DFT results

low-density a-InGaZnO4 model with ρ = 4.75 g·cm⁻³, Zn atom (bonded to 3 O; 3.23 Å from the defect) at an O vacancy (charge +2; the missing O was bonded to 1 In, 1 Ga and 1 Zn; nearest metals Zn at 2.0 Å, In at 2.3 Å, Ga at 2.9 Å, Zn at 3.2 Å and Ga at 3.3 Å) by HSE06 on r2SCAN geometries (remark: such values missed their lab check; a learned potential made the glass) => ⁶⁷Zn quadrupolar coupling constant C_Q 51.3 MHz
amorphous In-Zn oxide (In:Zn = 1:1), Zn atom (bonded to 4 O; 2.89 Å from the defect) at interstitial H (charge -1; as H on metal; nearest metals Zn at 1.7 Å, Zn at 1.8 Å, In at 2.8 Å, Zn at 2.9 Å and Zn at 3.1 Å) by DFT (r2SCAN) (remark: such values missed their lab check; a learned potential made the glass; usually not the lowest form at this charge) => ⁶⁷Zn quadrupolar coupling constant C_Q 15.4 MHz, EFG asymmetry parameter η 0.65